Compound	Space group	Case	Theory	Remark	Result
As1 S1 Y3	#11	at the lattice parameters of Sc3AsS	DFT-LDA	-	electronic DOS in a window of about ±0.2 eV centered on the Fermi energy 0.742 states/eV per atom
2H-NbS2	-	+1.5% axial strain along [1-100] at fixed cross-section	DFT-LDA	-	electronic DOS in a window of about ±0.2 eV centered on the Fermi energy 0.883 states/eV per atom; strain energy 2.748 meV atom⁻¹; axial stress under uniaxial loading (tensile positive) 2.940 GPa
Se4 Te2 V1 W2	#156	biaxial ε∥ = -3%, (0001) plane	HSE06+D3(BJ)	-	electronic DOS in a window of about ±0.2 eV centered on the Fermi energy 0.145 states/eV per atom; spin polarization near EF -30.19 %; largest local spin magnetic moment μ_spin 1.454 Bohr magnetons
C1 Ge2 Mo1 W1 Y2	#8	-	DFT-LDA	doubtful: the average over energy may be far from the value at the Fermi level itself, and can even change the other way	electronic DOS in a window of about ±0.2 eV centered on the Fermi energy 0.285 states/eV per atom
Ag1 Ba1 Mg2 Si1	#107	biaxial ε∥ = +2%, (001) plane	DFT (PBEsol)	doubtful: the average over energy may be far from the value at the Fermi level itself, and can even change the other way	electronic DOS in a window of about ±0.2 eV centered on the Fermi energy 0.445 states/eV per atom
Fe2 Ni2 Pd5 Si1	#123	-	r2SCAN meta-GGA	-	electronic DOS in a window of about ±0.2 eV centered on the Fermi energy 0.887 states/eV per atom; spin polarization near EF -68.33 %; largest local spin magnetic moment μ_spin 3.181 Bohr magnetons
IrRu7	Fm-3m	+2.25% shear strain between [110] and [001]	r2SCAN meta-GGA	-	electronic DOS in a window of about ±0.2 eV centered on the Fermi energy 0.968 states/eV per atom; strain energy 5.862 meV atom⁻¹; shear stress component 6.013 GPa
Hg1 S1 Sn1 Te1	#119	-	r2SCAN meta-GGA	-	electronic DOS in a window of about ±0.2 eV centered on the Fermi energy 0.271 states/eV per atom
C1 Ge1 Si5 Sn1	#16	-	SCAN	-	electronic DOS in a window of about ±0.2 eV centered on the Fermi energy 0.098 states/eV per atom
Gd3Pb7	Cmmm	-	HSEsol	-	electronic DOS in a window of about ±0.2 eV centered on the Fermi energy 0.366 states/eV per atom; spin polarization near EF -2.14 %; largest local spin magnetic moment μ_spin 7.169 Bohr magnetons
BaSrAu3Ge4As	Pmm2	-	r²SCAN+SOC	-	electronic DOS in a window of about ±0.2 eV centered on the Fermi energy 0.360 states/eV per atom
Co2 La6 Ni1	#162	-	DFT (PBEsol)	-	electronic DOS in a window of about ±0.2 eV centered on the Fermi energy 1.048 states/eV per atom; Voigt–Reuss–Hill shear modulus 10.80 GPa; Young's modulus E in the Hill approximation 28.09 GPa; C11 45.44 GPa; C12 17.69 GPa; C13 12.83 GPa